First-principles data

r2SCAN predicts that ScTi3Sb2 (I4mm) has a Fermi-level DOS projected onto Sc 3d orbitals (per eV per Sc atom) of 0.50, a Fermi-level DOS projected onto Ti 3d orbitals (per eV per Ti atom) of 0.89, a Fermi-level DOS projected onto Sb 5s orbitals (per eV per Sb atom) of 0.003 and a Fermi-level DOS projected onto Sb 5p orbitals (per eV per Sb atom) of 0.057.
HSE06 gives K2AgBr4 (P4/mmm) a computed E_g of 1.1 eV.
HSE06 predicts that Tl2SrPbO6 (R3) has a computed direct gap E_g^dir of 1.00 eV, a computed E_g (with SOC) of 0.97 eV and a computed direct band gap with SOC of 0.98 eV.
r2SCAN predicts that Ag2InSn (P4/mmm) has an interband part of Im ε(ω) at a photon energy of 3 eV of 11 and an interband part of Im ε(ω) at a photon energy of 5 eV of 3.3.
r2SCAN gives SrCu2GeS4 (C2) a copper 3d occupation number per atom of 9.8, a copper 3d band centre (filled states only, valence band top at zero) of -2.01 eV, a germanium 4s occupation number per atom of 1.2, a germanium 4s band centre (filled states only, valence band top at zero) of -10.99 eV, a germanium 4p occupation number per atom of 2.2 and a sulfur 3p occupation number per atom of 4.9.
r²SCAN shifted to the HSE06 gap gives Cs3HoF6 (C2/m) (remark: 4f levels left out) an E_onset (direct absorption, α = 1/μm) of 8.36 eV, a computed absorption edge offset above E_g of 0.22 eV, an E_onset (direct absorption, α = 10/μm) of 9.47 eV, an α_dir(589 nm) of 0.00 per μm and a η_max of an ideal 0.5 μm thick solar cell (direct transitions only) of 0.0 %.
r2SCAN gives VAl2 (I4_1/amd) a K_0 of 135 GPa.
r2SCAN predicts that K2ZnPu3O12 (P-1) has an electron band mass of 7.20 mₑ.
r²SCAN+rVV10 predicts that C17H15BrO3S (P-1) has a computed E_g of 3.4 eV.
r2SCAN predicts that the 193Ir Mössbauer spectrum of La6Rh2IrN (R3) has an Ir isomer shift relative to Ir metal of 3.58 mm/s.
r2SCAN gives Zr5Bi (P-62m) a DOS at E_F of 1.10 per eV per atom.
r2SCAN gives CoRhZnSn (F-43m) a free-carrier plasma energy without interband screening of 4.78 eV, an energy of the lowest-lying plasmon of 18.29 eV, a negative of the ratio of the real to the imaginary part of the permittivity at 633 nm of 0.24, a solar absorptance of an opaque sample of 44 %, a fraction of daylight transmitted by a 10-nm-thick film of 30 % and an average interband ε₂ between 800 and 2500 nm of 20.
r2SCAN predicts that MnPdPtO6 (P-31c) has an energy separation to the next valence band of the same spin of 0.00 eV.
r²SCAN+rVV10 gives Ba2USbSe6 (P21/c) an absolute value of eQV_zz/h at the antimony nucleus of 23.6 MHz and a max. NQR freq. (Sb) of 6.43 MHz.
HSE06 gives calcium hexafluoroarsenate (P-4m2) a computed direct gap E_g^dir of 8.04 eV and a computed E_g (with SOC) of 8.00 eV.
r2SCAN predicts that LaRh2O6 (P-31m) has a m_n* parallel to the (001) plane of 8.4 mₑ.
r2SCAN gives BaCu2Si (P6_3/mmc) (remark: metallic, and in good metals electrons carry most of the heat) an electronic thermal conductivity κ_e at room temperature estimated using the Wiedemann-Franz law of 31 W/(m K), a B/G of 2.36, a longitudinal acoustic velocity of 4.22 km s⁻¹, a S-wave velocity V_S of 2.19 km s⁻¹, an average speed of sound of 2.45 km s⁻¹, a Θ_D of 264 K and a minimum lattice thermal conductivity of 0.62 W/(m K).
r2SCAN predicts that SrLa2Ag2 (P4/mbm) has a lanthanum 5d occupation number per atom of 2.4, an E_F-referenced center of mass of the occupied La 5d partial DOS of -1.28 eV, a lanthanum 4f occupation number per atom of 0.1, an E_F-referenced center of mass of the occupied La 4f partial DOS of -1.39 eV, a silver 4d occupation number per atom of 9.7 and an E_F-referenced center of mass of the occupied Ag 4d partial DOS of -5.11 eV.
r2SCAN gives BaPtGa4 (Cmcm) a barium 5p occupation number per atom of 5.9, an E_F-referenced center of mass of the occupied Ba 5p partial DOS of -13.12 eV, a platinum 5d occupation number per atom of 8.9, an E_F-referenced center of mass of the occupied Pt 5d partial DOS of -3.83 eV, a gallium 4s occupation number per atom of 1.3 and an E_F-referenced center of mass of the occupied Ga 4s partial DOS of -5.81 eV.
r2SCAN predicts that Ca2ScNi3As4 (P-4m2) has an interband part of Im ε(ω) at a photon energy of 3 eV of 11 and an interband part of Im ε(ω) at a photon energy of 5 eV of 8.2.
r2SCAN predicts that Mg2Cu2Ge (C2/c) has an absorption cross section per unit volume of a small sphere in water from 400 to 700 nm of 13 μm²/μm³ and an absorption cross section per unit volume of a small sphere in water from 700 to 1350 nm of 4.9 μm²/μm³.
r²SCAN+rVV10 shifted to the HSE06 gap predicts that CsAgIn2Cl8 (R-3) has a long-wavelength refractive index of 1.77, a high-frequency dielectric constant ε_∞ of 3.13, an index of refraction at 589 nm of 1.80, a long-wavelength birefringence of 0.023, a birefringence at 589 nm of 0.027 and an Abbe no. of 33.
r2SCAN gives Na4PtO4 (C2/m) an average volume per atom of 13 Å3/atom.
r2SCAN gives BaSn(AsO4)2 (C2/m) a valence-band separation E_v1 − E_v2 of 0.01 eV.